Simulation summary

InZn2Mg3, (110) thin film, ca. 9 Å thick, in the ordered crystal's own setting; GGA-PBEsol; lattice parameter a 4.589 Å; b-axis length 10.85 Å; nearest-neighbor distance averaged over all atoms 2.849 Å; vertical distance between the top and bottom atoms 7.869 Å
Ag3PSe4 [I-42m]; r²SCAN; formation energy -0.14 eV/atom
(11-20) GaMnInF6 surface [P312, trigonal], slab thickness = 8.1 Å; r²SCAN+rVV10; valence band maximum below the vacuum level 5.95 eV
Sc4Ni5Zn [P4/mmm], neutral C interstitial, 40-atom cell, from the pure elements; SevenNet-l3i5 (machine-learned potential); ΔEf -0.55 eV